1. Au2ZnAsS4 in I-42m: r2SCAN+SOC density of states within about 0.2 eV of the Fermi energy 0.368 states/eV per atom
2. titanium selenide (Ti3Se) in Cmcm: HSEsol density of states within about 0.2 eV of the Fermi energy 0.371 states/eV per atom
3. intermetallic CaPt5 in P6/mmm, on the lattice of CePt5: r2SCAN-L density of states within about 0.2 eV of the Fermi energy 0.643 states/eV per atom
4. yttrium zinc germanide (YZn2Ge) in P4/mmm, +2.4% biaxial strain in the (001) plane: DFT-r2SCAN density of states within about 0.2 eV of the Fermi energy 0.279 states/eV per atom, average v_F 9.516 10⁵ m/s, E_strain 12.36 meV atom⁻¹, half-trace of the in-plane stress tensor (compression negative) 4.205 GPa